DFT results

LuTa3O9 in Pnma
functional: r²SCAN
field gradient Vzz (Lu): 14.3 ×10²¹ V/m²
field gradient's asymmetry (Lu): 0.63
quadrupole coupling size (Lu): 1206 MHz
highest NQR line (Lu): 247 MHz

Ca2Ru2Zn in Immm
functional: r²SCAN
field gradient Vzz (Ca): -2.92 ×10²¹ V/m²
field gradient's asymmetry (Ca): 0.65
quadrupole coupling size (Ca): 2.88 MHz
highest NQR line (Ca): 0.589 MHz
field gradient Vzz (Ru): 19.9 ×10²¹ V/m²
field gradient's asymmetry (Ru): 0.05

Ca₄Pd₂Zn₃ in C2/m
functional: r²SCAN
field gradient Vzz (Pd): 8.07 ×10²¹ V/m²
field gradient's asymmetry (Pd): 0.52
quadrupole coupling size (Pd): 129 MHz
highest NQR line (Pd): 36.9 MHz

Cu₂PPd₂ in Ccc2
functional: r²SCAN
field gradient Vzz (Cu): 2.86 ×10²¹ V/m²
field gradient's asymmetry (Cu): 0.71
quadrupole coupling size (Cu): 15.2 MHz
highest NQR line (Cu): 8.24 MHz
field gradient Vzz (P): -0.90 ×10²¹ V/m²
field gradient's asymmetry (P): 0.44

Bi₂Mo₃O₁₆Te₂ in C2/c
functional: r²SCAN
field gradient Vzz (Bi): 33.6 ×10²¹ V/m²
field gradient's asymmetry (Bi): 0.75
quadrupole coupling size (Bi): 343 MHz
highest NQR line (Bi): 54.4 MHz
field gradient Vzz (Te): -52.8 ×10²¹ V/m²
field gradient's asymmetry (Te): 0.52

Na3LuAt6 in C2
functional: r2SCAN+rVV10
field gradient Vzz (Lu): -2.65 ×10²¹ V/m²
field gradient's asymmetry (Lu): 0.78
quadrupole coupling size (Lu): 223 MHz
highest NQR line (Lu): 44.7 MHz

InYZn in P6̄m2
functional: r²SCAN
field gradient Vzz (In): 11.8 ×10²¹ V/m²
field gradient's asymmetry (In): 0.00
quadrupole coupling size (In): 221 MHz
highest NQR line (In): 36.9 MHz

ε-iron monosilicide
functional: r²SCAN
field gradient Vzz (Fe): -2.43 ×10²¹ V/m²
field gradient's asymmetry (Fe): 0.61
field gradient Vzz (Si): -3.28 ×10²¹ V/m²
field gradient's asymmetry (Si): 0.30